Calculated properties

| Formula | Space group | Case | Functional | Remark | Result |
|---|---|---|---|---|---|
| Ta | Im-3m | Ca on Ta's site | RPBE on r2SCAN geometries | not checked against measurements; may not be converged with the cell's size | solution energy (against bulk Ca) 3.15 eV |
| titanium trialuminide | #139 | vanadium atom occupying a Ti lattice site | PBEsol on r2SCAN geometries | not checked against measurements | solution energy (against bulk V and bulk Ti) 0.54 eV |
| iridium monosilicide | #62 | Ge atom occupying a Si lattice site (GeSi) | DFT (r2SCAN) | not checked against measurements | solution energy (against bulk Ge and bulk Si) 0.80 eV |
| excess Y atom dissolved in fluorosilicate glass (SiOF) at 7% F | - | q = +1, midgap Fermi level, mean over the most stable site in each supercell | DFT (r2SCAN) | not checked against measurements; the glass is a bond-switching model | solution energy (against bulk Y) -1.30 eV; solution energy (against a free Y atom) -5.41 eV |
| tantalum carbide | #225 | Mg atom occupying a Ta lattice site (MgTa), Δμ_i ≤ 0 and vacancy E_f ≥ 0 as the only bounds on the rich limits, no limits from other compounds | optB86b-vdW on r2SCAN geometries | not checked against measurements | solution energy (Ta-rich, Mg from bulk Mg) 0.56 eV; solution energy (C-rich, Mg from bulk Mg) -0.03 eV |
| niobium disilicide | #180 | interstitial W atom (W_{i}) | optB86b-vdW on r2SCAN geometries | not checked against measurements | solution energy (against bulk W) 4.98 eV |
| Sn_i in amorphous Ta3N5 | - | q = +2, midgap Fermi level, mean over the most stable site in each supercell | HSE06 on r2SCAN geometries | not checked against measurements; a learned potential made the glass | solution energy (against a free Sn atom) -3.97 eV |
| Ni_i in amorphous La2Hf2O7 | - | q = +1, midgap Fermi level, mean over the most stable site in each supercell | DD-PBE0 on r2SCAN geometries | not checked against measurements; a learned potential made the glass | solution energy (against a free Ni atom) -3.08 eV |
| platinum dialuminide | #225 | interstitial I atom (I_{i}), most stable configuration, I on the site of a displaced Pt atom, 8 Al and 1 Pt neighboring I, host Pt left off lattice positions, relative to I2 gas | r2SCAN+rVV10 on rescaled r2SCAN geometries | not checked against measurements; the lowest interstitial has a host atom off its site, which may take a high barrier to reach; in the undisturbed crystal it would dissolve less, bind to vacancies much more strongly and perhaps move faster | solution energy (without zero-point energy) 2.04 eV; solution energy (with zero-point energy from r2SCAN) 2.05 eV |
| Ni3Si | Pm-3m | In on Ni's site, rich limits set by the pure elements or spontaneous vacancies, ignoring other compounds | RPBE on r2SCAN geometries | not checked against measurements | solution energy (Ni-rich, In from bulk In) 1.91 eV; solution energy (Si-rich, In from bulk In) 1.34 eV |
| single Sn atom inserted into an amorphous SiCN:H network with 21 at.% H | - | charge state 0, averaged over the lowest-energy site in each cell | r2SCAN+rVV10 on r2SCAN geometries | not checked against measurements; the glass is a bond-switching model; the guest binds to a flaw of the glass in some cells; the glass settled further in some cells | solution energy (against bulk Sn) 0.67 eV; solution energy (against a free Sn atom) -2.72 eV |
| AlCTi2 | #194 | Rh atom occupying a Ti lattice site (RhTi) | PBEsol on r2SCAN geometries | not checked against measurements | solution energy (against bulk Rh and bulk Ti) 1.29 eV |
| CNTi2 | #141 | interstitial Na atom (Na_{i}), chemically ordered alloy | DFT (r2SCAN) | not checked against measurements | solution energy (against bulk Na) 9.72 eV |
| cobalt monosilicide | #198 | interstitial I atom (I_{i}), I replaces Si, displaced Si sits on a Co site, displaced Co goes off-lattice (lowest-energy site), 6 Co/7 Si neighbours, vs. gas-phase I2 | RPBE on rescaled r2SCAN geometries | not checked against measurements; the small cell strains the interstitial, raising its energy | solution energy (without zero-point energy) 11.13 eV; solution energy (with zero-point energy from r2SCAN) 11.15 eV |
| an extra W atom in amorphous GeSe | - | charge 0, mean over cells' lowest sites | DFT (r2SCAN) | not checked against measurements; a learned potential made the glass | solution energy (against bulk W) 1.07 eV; solution energy (against a free W atom) -6.85 eV |
| hafnium diboride | #191 | C at a vacancy trap on the Hf sublattice, C with 3 NN B, host B off-site, incl. E_f(V_Hf), relative to diamond and pure Hf | DFT (r2SCAN) | not checked against measurements | solution energy (without zero-point energy) 8.82 eV |